Compound; Symmetry; System; Method; Result
tetragonal Eu2BrClF2; No. 99; T = 600 K; DFT (r2SCAN); "grain-interior phonon thermal conductivity parallel to a at 100 nm grain size 1.1 W/(m K); single-grain lattice thermal conductivity κl (b axis, 100 nm grain) 1.1 W/(m K); intragranular κ_lat along the c axis (grain size 100 nm) 0.56 W/(m K)"
half-Heusler TaCoSn; No. 216; T = 300 K; DFT (r2SCAN); "cutoff frequency for 50% of the phonon heat transport 88 1/cm; cutoff frequency for 90% of the phonon heat transport 152 1/cm"